Calculated properties

| crystal | symmetry | system | theory | result |
|---|---|---|---|---|
| ordered In0.4Al0.6P | R3m | (0001) biaxial strain, ε = -1% | PET-MAD-S 1.6 (machine-learned potential) | volume 22.2 Å³ per atom |
| NiCo3Si8 | Cmmm | -1.6% biaxial strain in the (001) plane | PET-OMAD-S (machine-learned potential) | E_strain 6.622 meV per atom; mean in-plane stress (negative in compression) -5.480 GPa |